First-principles data

When LiB26N26 [R-3] is calculated with r²SCAN+D4 (remark: the magnetic order is undecided), the magnetization M is 0.0 μB/atom.
When TiScC [R-3m] is calculated with r2SCAN, the magnetization M is 0.0 μB/atom.
We ran r2SCAN on TaHf2ScC4 [P4/mmm] and found that its magnetization M is 0.0 μB/atom.
When AgZnSiO2(BO3) [P65] is calculated with r2SCAN, the magnetization M is 0.0 μB/atom.
When SnBeAsP [Cc] is calculated with r2SCAN, the magnetization M is 0.0 μB/atom.
We ran r2SCAN on GaTi2Ge3 [Pmma] and found that its magnetization M is 0.0 μB/atom.
When MgCd2ZnS4 [I-4] is calculated with r²SCAN+rVV10, the magnetization M is 0.0 μB/atom.
When DyKSe2 [R-3m] is calculated with HSE06 (remark: 4f moments left out), the magnetization M is 0.0 μB/atom.
When PtCoH [P4/mmm] is calculated with r2SCAN, the magnetization M is 0.0 μB/atom.
When Pt2K2Te [Fmmm] is calculated with r²SCAN+rVV10, the magnetization M is 0.0 μB/atom.
When Ni5Co7Sc3 [Fm-3m] is calculated with r2SCAN, the magnetization M is 0.8 μB/atom.
We ran r2SCAN on Ni3P [I-4] and found that its magnetization M is 0.0 μB/atom.
We ran r2SCAN on Ru3Hf5 [P4/mmm] and found that its magnetization M is 0.0 μB/atom.
When CaMgTe2 [I41/amd] is calculated with r²SCAN+rVV10, the magnetization M is 0.0 μB/atom.
We ran r2SCAN on Ge2SeS [Pmc21] and found that its magnetization M is 0.0 μB/atom.
When Al6ZnOs4Si [C2] is calculated with r2SCAN, the magnetization M is 0.0 μB/atom.
We ran PBEsol on potassium trithiostannate (K2SnS3) [P-1] and found that its magnetization M is 0.0 μB/atom.
When magnesium metavanadate (MgV2O6) [Pbca] is calculated with r²SCAN+U, the magnetization M is 0.0 μB/atom.
When VW6MnZn8Al16 [Pm] is calculated with r²SCAN+rVV10, the magnetization M is 0.0 μB/atom.
We ran r2SCAN on Zr2Si2SbTe [P4mm] and found that its magnetization M is 0.0 μB/atom.
We ran r2SCAN on SnGe2Se6 [I-42d] and found that its magnetization M is 0.0 μB/atom.
We ran r²SCAN+U on MnCaGeO4 [P21/c] and found that its magnetization M is 0.0 μB/atom.
We ran r2SCAN on Sn2Nb3Hf2C4 [P-3m1] and found that its magnetization M is 0.0 μB/atom.
When NiMg3SbTe2 [R3m] is calculated with r²SCAN+rVV10, the magnetization M is 0.0 μB/atom.
We ran r2SCAN on Ni12Nd2As7 [P-6] (remark: 4f moments left out) and found that its magnetization M is 0.0 μB/atom.
We ran r²SCAN+D4 on Bi6YTe5 [P-3m1] and found that its magnetization M is 0.0 μB/atom.
We ran r²SCAN+rVV10 on thorium diselenide (ThSe2) [P-3m1] and found that its magnetization M is 0.0 μB/atom.
We ran HSE06+D3 on AlSn2I3Cl4 [P-3] and found that its magnetization M is 0.0 μB/atom.
We ran r2SCAN on ZrYCaSb3 [Imm2] and found that its magnetization M is 0.0 μB/atom.
We ran r2SCAN on actinium phosphide (AcP) [R-3m] and found that its magnetization M is 0.0 μB/atom.
When AlGe14P [Pm] is calculated with r2SCAN, the magnetization M is 0.0 μB/atom.
We ran r2SCAN on PbO [P4/ncc] and found that its magnetization M is 0.0 μB/atom.